Calculated properties

At the HSE level, the K₂N₂Cl (010) surface in #12 (6.3-Å-thick slab) shows a computed energy gap of 0.00 eV.

At the PET-OMAD-S (machine-learned potential) level, the (001) surface of Mg2NF in I41/amd (7.5 Å film) shows a surface energy of 0.91 J m⁻².

At the AM05 level, YScRh2Te2 in P-4m2 shows an E_mix (ref. ScRhTe and YRhTe, both F4̄3m) of 9.54 meV per atom.

At the r²SCAN level, Nb₆WPt in #139 shows a lattice parameter a of 4.608 Å, a lattice parameter c of 13.07 Å, a density ρ of 11.21 g/cm3, an avg. NN distance r_NN of 2.812 Å and a smallest interatomic separation of 2.811 Å.

According to r²SCAN, YSc₃CNS₂ in #12 has a density ρ of 4.141 g/cm3, an avg. NN distance r_NN of 2.428 Å, a lattice parameter a of 12.10 Å, a cell length b of 6.953 Å, a lattice parameter c of 7.203 Å and a lattice parameter β (conventional cell) of 123.8 degrees.

According to r²SCAN, Fe₃Ga₂SiGe₃ in #63 has a mean atomic volume of 13.2 A^3/atom.

According to HSE, ErOF in R-3m has a net spin moment of 1.00 μ_B/atom.

At the r2SCAN+rVV10 level, Zr₄SnPN₂ in #187 shows a D(E) averaged from about 0.2 eV below to about 0.2 eV above E_F of 0.314 states/eV per atom.

At the HSE level, S_{P} (site 5 of 5) in Ba₂P₇I in #11 (on 1 of 28 sublattice sites) shows a lattice parameter a of 6.379 Å, a cell length b of 7.002 Å, a lattice parameter c of 12.21 Å, an average bond length at the dopant site (3 nearest neighbors) of 2.514 Å and a per-atom volume change ΔV/V_0 of -0.026 %.

At the GGA-PBEsol level, MgHgZn₂Se₃S in #8 shows an average electron effective mass of 0.10 m₀.

According to HSE, the (11-20) surface of Ni2AgIn2 in P3m1 (8.6 Å film) has a computed energy gap of 0.00 eV.

At the HSE level, Pb_{Sn} (next to 3 Ge and 1 Sn) in Sn₅SiGe₆ in #1 (on 1 of 10 sublattice sites) shows a D(E) averaged from about 0.4 eV below to about 0.4 eV above E_F of 0.057 states/eV per atom.

According to PET-OMat-S (machine-learned potential), CuAg₃Sb₄ in #8 has a mean atomic volume of 22.6 A^3/atom.

According to r²SCAN, the Sc₃RuAl₃Sn₂ (101̄0) surface in #189 (18.0-Å-thick slab) has a work function of 3.59 eV.

According to SCAN+rVV10, nickel selenate (NiSeO₄) in #63 has a largest single-site spin moment (m_max) of 1.711 μB.

At the HSE level, the (010) face of vanadyl molybdate (VMoO₅) in #8 (5.6-Å-thick slab) shows a D(E) averaged from about 0.2 eV below to about 0.2 eV above E_F of 0.170 states/eV per atom.